formula & system & theory & remark & energy change of the surface reaction, each species adsorbed on its own [eV] \\
\hline
reaction Ru(acac)* → Ru* + acac* on Ru(10-15) & acac: acetylacetonate & rev-vdW-DF2 & this method puts whole depositions too far uphill & -0.09 \\